Calculations on the band of the O-H stretch of OH bonded to Ge (one mode per cell) at the reacting site after the step H2O(g) → OH* + H* (at neighbouring atoms of two dimers in one row (bare Ge and bare Ge)) on clean (2 × 1) Si(001) surface (2.4 nm² cell) with DFT-PBEsol (remark: the product may have lower forms) yield a band position (harmonic approximation) of 3674 cm⁻¹.
Calculations on an O atom (bonded to 1 Ga and 2 Zn; 2.87 Å from the defect) at an O vacancy holding two H (charge 0; as two H on metals; the missing O was bonded to 2 Ga and 1 Zn; nearest metals Zn at 1.7 Å, Ga at 2.3 Å, Ga at 2.3 Å, Zn at 3.4 Å and Ga at 3.4 Å) in amorphous gallium zinc oxide with an atomic Ga:Zn ratio of 1:2 with DFT (r2SCAN) (remark: not checked against measurements; a learned potential made the glass; with the core hole its sign may differ) yield an O 1s BE shift (initial state only) vs. mean O BE of the defect-free film of 0.22 eV and a change in the atom's initial-state O 1s binding energy on introducing the defect of 0.14 eV.
With DD-PBE0 on HSE06 geometries, we obtain for Au on the Mg site in MgO (Fm3̄m, cubic) (charge 0, spin 1/2, about D4h symmetry, nucleus: Au with 6 O at 2.19 to 2.37 Å, part of the defect and with the most spin) (remark: transition-metal guests' couplings missed their lab check; the orbital term is left out, and may be large) an A_iso(¹⁹⁷Au) of -211 MHz and a b(¹⁹⁷Au) (A_∥ = A_iso + 2b) of -25.6 MHz.
With r²SCAN-D4//ωB97X-D3(BJ), we obtain for the gas-phase ligand exchange Mo((CH3)3CN)2Cl2 + AlH3 → MoH((CH3)3CN)2Cl + AlH2Cl (remark: not checked against measurements) a 298 K reaction enthalpy of -33.5 kJ mol⁻¹.
With r²SCAN with half a core hole, we obtain for an O atom (neighbours Ga at 1.84 Å (which has 5 O), In at 2.16 Å (6 O), In at 2.30 Å (6 O)) in amorphous indium gallium oxide with an atomic In:Ga ratio of 1:2 (defect-free, quenched sample 4, 1 eV broadening, energy scale calibrated to ZnO's measured peak) (remark: not checked against measurements; a learned potential made the glass) an oxygen K-edge photoabsorption cross section at peak 1 of 4 of 0.95 Mb, a peak absorption cross section at the oxygen K edge (2nd peak out of 4) of 0.84 Mb, a photoabsorption cross-section σ at the 3rd of 4 O K-edge peaks of 1.09 Mb and a cross section at the 4th of 4 maxima in the O K-edge XANES of 0.82 Mb.
With HSE06 on r²SCAN geometries, we obtain for an O atom (bonded to 1 In and 3 Ga; 3.53 Å from the defect) at an O vacancy (charge +2; the missing O was bonded to 1 In, 1 Ga and 1 Zn; nearest metals Ga at 2.4 Å, Zn at 2.6 Å, In at 2.6 Å, Ga at 2.8 Å and Ga at 2.9 Å) in amorphous In-Ga-Zn oxide (In:Ga:Zn = 1:4:1) (remark: such values missed their lab check; a learned potential made the glass) a ¹⁷O NMR quadrupolar coupling parameter C_Q of -1.56 MHz.
With r²SCAN+rVV10, we obtain for the etch step CF4(g) → CF3 (near the surface, with no covalent bond to it) + F (on 1 Cu), with the surface's Cu-Cu and Cu-Cu formed (CF4 breaking its C-F bond) on clean Cu₂O(111) surface (1.24 nm² cell) (remark: the surface is metastable, as it has a lower form) a zero-point contribution to the activation barrier measured from the adsorbed reactant of -0.09 eV, a vibrational zero-point correction to the saddle-point energy relative to the infinitely separated reactants of -0.09 eV, a zero-point contribution to the adsorption energy of the reactant of 0 eV and a zero-point term in the energy of reaction, referenced to the separated reactants of -0.06 eV.
Calculations on diffusion of interstitial F in NbN (P6̄m2, hexagonal) (at the highest saddle for diffusion in three dimensions, F next to 4 Nb and 3 N, host N displaced off the lattice sites) with DFT (r2SCAN) yield a minimum F-Nb distance of 1.97 angstrom, a minimum F-N distance of 1.98 angstrom, an off-centre distance of fluorine from the closest ideal nitrogen site (vacated) of 1.16 angstrom and a jump length λ of the fluorine atom of 1.97 angstrom.